First-principles data

h-scandium nitride in #194 was studied in DFT-PBEsol, where its ρ_calc equals 3.725 g/cm³, its average nearest-neighbor distance equals 2.131 angstrom, its lattice parameter a equals 3.692 angstrom, its unit-cell edge length c equals 4.454 angstrom and its mean distance d_avg of the 4 nearest atoms from the Sc site equals 2.155 angstrom. When ScN (Fm-3m) is measured, the density is 4.2 g/cm³.

Li2NbO6Ta in #5 (uniaxially strained by +1% along [010]) was studied in MS2 (remark: doubtful), where its conduction-band effective mass equals 4.05 m_e.

TiZn in Pm-3m (at 9 GPa) was studied in hybrid DFT (HSE06), where its computed band gap equals 0.0 eV.

PbS5Zn4 in #160 was studied in hybrid DFT (HSE06), where its computed band gap equals 1.4 eV.

Within DFT-PBE, Mo2Si6W in #21 (+1.5% (010) biaxial strain, out-of-plane dimension fixed) is found to have an energy difference ΔE with respect to the unstrained lattice of 9.819 meV per atom and an average in-plane normal stress (+ tensile, − compressive) of 7.495 GPa.

Within DFT-PBEsol, Ge2SiSn in #115 is found to have a formation enthalpy of 0.1 eV/atom.

Ru2Co2NiSi10 in R3m was studied in DFT (r2SCAN), where its lattice parameter a equals 3.774 angstrom, its unit-cell edge length c equals 49.24 angstrom, its ρ_calc equals 5.410 g/cm³ and its average nearest-neighbor distance equals 2.330 angstrom.

Within optB88-vdW, BrCd4PTe2 in #25 (uniaxially strained by +1.6% along [100]) is found to have a computed band gap of 0.2 eV.

Ga3AlSb2As2 in Pmm2 was studied in DFT (r2SCAN), where its atomic volume equals 26 A^3/atom.

InSc5N6 in Cm was studied in rSCAN, where its conduction-band effective mass equals 0.56 m_e.

Within mBJ, LuO3Y in #156 (+1% biaxial strain parallel to (11-20)) is found to have a computed band gap of 5.9 eV.

Mo2O12TeW in #75 (-1.5% biaxial strain parallel to (100)) was studied in PET-OMat-S (machine-learned potential), where its atomic volume equals 13 A^3/atom.

Within DFT-PBEsol, N5Nb4Ta in #38 (+0.8% biaxial strain parallel to (010)) is found to have a longest center-to-vertex distance in the Ta coordination polyhedron of 2.217 angstrom and a relative change in the (010) interplanar spacing of -0.489 %.

Within PBE+D3(BJ), AgAsBiI in #160 (remark: doubtful) is found to have an arithmetic mean of the Voigt and Reuss shear moduli of 10.63 GPa, an E_VRH of 29.59 GPa, a C11 of 73.25 GPa, a C12 of 35.95 GPa, a C13 of 36.52 GPa and a C33 of 53.15 GPa.

Within revPBE, LaO7ScSi2 in #5 is found to have a computed minimum direct band gap of 5.015 eV.

HfPtS2Se2 in P2/m was studied in DFT (LDA) (remark: doubtful: it includes the strain energy of another functional's geometry), where its formation enthalpy equals -0.9 eV/atom.

Within DFT (r2SCAN), Hf3Ni4Si in #6 is found to have an electronic DOS in a window of about ±0.2 eV centered on the Fermi energy of 0.522 states/eV per atom.

Within DFT (LDA), Cs2F6LiTi in #225 (under an applied pressure of 3 GPa) is found to have a density of states at the Fermi level of 1.351 states/eV per atom, a spin polarisation in the vicinity of the Fermi level of 100 % and a largest local spin magnetic moment μ_spin of 0.885 Bohr magnetons.

hafnium monosilicide (HfSi) in #65 was studied in DFT-PBE, where its ρ_calc equals 9.708 g/cm³, its average nearest-neighbor distance equals 2.721 angstrom, its lattice parameter a equals 3.894 angstrom, its lattice parameter b equals 4.772 angstrom, its unit-cell edge length c equals 3.802 angstrom and its mean distance d_avg of the 12 nearest atoms from the Hf site equals 2.951 angstrom. In the lab, HfSi (FeB type, Pnma) shows a density of 10.27 g/cm³.

Al10MoW in #149 (+2% biaxial strain parallel to (0001)) was studied in EAM (force field), where its energy difference ΔE with respect to the unstrained lattice equals 4.454 meV per atom and its average in-plane normal stress (+ tensile, − compressive) equals 1.849 GPa.

Within r2SCAN+D3(BJ), S2Se2TaW in #156 (+0.5% biaxial strain parallel to (0001)) is found to have a relative change in the (0001) interplanar spacing of -0.131 %.

Within DFT (r2SCAN), a sheet of CuTe2Cl (+3.6% biaxial strain in its plane) is found to have an ionization potential (IP) of 5.4 eV.

Sb2SeTe2 in #160 was studied in PBE+D3(BJ), where its lattice parameter a equals 4.193 angstrom, its unit-cell edge length c equals 29.09 angstrom, its ρ_calc equals 6.496 g/cm³, its average nearest-neighbor distance equals 2.953 angstrom, its shortest bond length from Te to its first coordination sphere equals 2.984 angstrom and its longest center-to-vertex distance in the Te coordination polyhedron equals 3.173 angstrom.

Within DFT-PBE, ZnHgSeTe in Pmm2 is found to have a lattice parameter a of 4.354 angstrom, a lattice parameter b of 4.406 angstrom, a unit-cell edge length c of 6.247 angstrom, a ρ_calc of 6.547 g/cm³, an average nearest-neighbor distance of 2.620 angstrom and a shortest bond length from Te to its first coordination sphere of 2.668 angstrom.

Within DFT-PBEsol, GeNi4Si3 in #6 (-1.5% biaxial strain parallel to (010)) is found to have an electronic DOS in a window of about ±0.2 eV centered on the Fermi energy of 0.272 states/eV per atom.

Within non-SCC DFTB (tight binding), orthorhombic tridymite (silica) in #20 is found to have a bulk modulus B0 of 19 GPa. Measurements on SiO2 (amorphous, fused quartz) find a bulk modulus of 36.5 GPa.

cubic Laves phase yttrium dialuminide was studied in RPBE, where its computed band gap equals 0.0 eV. Experimentally, it has a band gap of 0 eV (a metal, no gap).

Within DFT-PBE, N6Ti5Zr in #12 is found to have a lattice parameter a of 15.83 angstrom, a lattice parameter b of 3.051 angstrom, a unit-cell edge length c of 5.284 angstrom, a ρ_calc of 5.720 g/cm³, an average nearest-neighbor distance of 2.122 angstrom and an angle between the a and c axes of the conventional cell of 109.4 degrees.

InGaS2 in P-3m1 (+1.5% biaxial strain in the (0001) plane, other dimensions held) was studied in HSE06@PBE, where its computed band gap equals 1.5 eV.

BaSrTi2O6 in I4mm (-2.4% biaxial strain in the (001) plane) was studied in DFT (r2SCAN), where its lattice parameter a equals 5.454 angstrom, its unit-cell edge length c equals 8.268 angstrom, its ρ_calc equals 5.627 g/cm³, its average nearest-neighbor distance equals 2.053 angstrom, its shortest bond length from O to its first coordination sphere equals 1.842 angstrom and its longest center-to-vertex distance in the O coordination polyhedron equals 2.292 angstrom.

Within rigid-ion Morse (force field), TiSi3O8 in C2/m (+2.25% biaxial strain in the (010) plane, other dimensions held) is found to have an energy difference ΔE with respect to the unstrained lattice of 14.52 meV per atom and an average in-plane normal stress (+ tensile, − compressive) of 10.76 GPa.

tantala (Ta2O5) in #65 was studied in DFT-PBE, where its min. optical phonon freq. at Γ (imag. as negative) equals -27.47 cm^-1, its average high-frequency dielectric constant equals 5.435 and its static refractive index n(0) averaged over directions equals 2.331. Experiment gives Ta2O5 (phase not stated) an electronic permittivity of 4.84 (refractive index squared) and a refractive index of 2.27 (at 488 nm).